Computed values

a shorted capacitor of wurtzite Al0.75Sc0.25N (0001) between Zr-ended ZrB2(0001) electrodes, 8 cation planes thick, ordered alloy with zigzag chains of the rarer cation, AlB2-type ZrB2 strained to fit the film, abrupt single-domain model | r²SCAN+rVV10 (remark: not checked against measurements; carriers spilled into the film in r2SCAN+rVV10, so barriers and fields reflect a pinned band edge, not the interface) | P⊥ (E = 0, mid-film structure, vs. layered hexagonal) 124.6 μC/cm2 | mid-film electric displacement 130.0 μC/cm2
adsorbate-free β-Si3N4(0001), C atom (in C4H11NSi; bonded to 2 H and Si, and to Si of the surface) of reacted SiMe3(NMe2) (split into C4H11NSi (on N and Si), H (on N) and CH3 (on Si)), coverage 0.67 per nm² | HSE06 ΔSCF on r²SCAN+rVV10 geometries (remark: not checked against measurements; the surface is metastable, as it has a lower form; other products may be lower) | XPS chemical shift of C 1s with respect to C bonded to 3 H and one Si in gaseous (dimethylamino)trimethylsilane -0.10 eV
amorphous HfO2 with 6.7 OH per nm², HfI4 adsorbed on a full inhibitor layer of aniline (bound by aniline + OH* → C6H6N* + H2O; 4.2 per nm²), 1.19 nm² cell | rev-vdW-DF2//r²SCAN+rVV10 (remark: not checked against measurements; one patch of a glass that a learned potential made) | non-dissociative adsorption energy (negative if bound) -0.49 eV
(Al, F) co-doped rutile TiO2 with 1 Al replacing Ti and 1 F replacing O in 8 formula units, lowest arrangement found, (110) film clamped to the lattice of RuO2, space group Cm, the ideal rutile cell's axes a ≤ b, single domain at 0 K and fixed strain | DFT-LDA (remark: the same calculation in r2SCAN+rVV10 missed its lab check; the cell is polar, so this may be a frozen ferroelectric's response; undoped rutile TiO2 comes out much too soft) | mean static relative permittivity 126 | out-of-plane static κ 145 | total (electronic + ionic) dielectric constant along a 111 | static relative permittivity along the b axis 111 | static dielectric constant along c 157